compound, space group, case, method, remark, isotropic ¹⁷⁷Hf hyperfine coupling a [MHz], axial ¹⁷⁷Hf hyperfine coupling b (A∥ = a + 2b) [MHz]
monoclinic HfO2, "P21/c, No. 14", "Y_Hf–Ta_Hf pair, charge -1, spin 1/2, about C1 symmetry, nucleus: Hf with 7 O at 2.04 to 2.24 Å, 3.41 Å from the atom with the most spin", PBEsol on HSE06 geometries, hardly checked against measurements for such a metal; the isotropic part lacks core polarization, 24.7, -0.46